Simulation summary

compound & symmetry & case & method & remark & result \\
\hline
Al2Se2Te & Immm & - & rVV10 & - & D(E) averaged from about 0.4 eV below to about 0.4 eV above E_F 0.352 states/eV per atom \\
corundum-type Ti2O3 & R-3c & Ir substituting for Ti, 1 in 16 & r2SCAN+D3(BJ)-ATM & - & D(E) averaged from about 0.4 eV below to about 0.4 eV above E_F 0.536 states/eV per atom \\
ZrTa2AlC2 & P63/mmc & neutral O interstitial, 48-atom cell & r²SCAN & doubtful: the average over energy may be far from the value at the Fermi level itself, and can even change the other way & D(E) averaged from about 0.4 eV below to about 0.4 eV above E_F 0.264 states/eV per atom \\
YbGd2In3 & P-3m1 & - & HSE03 & - & D(E) averaged from about 0.4 eV below to about 0.4 eV above E_F 0.477 states/eV per atom; spin polarisation in the vicinity of the Fermi level 2.21 %; maximum local spin moment 7.219 μB \\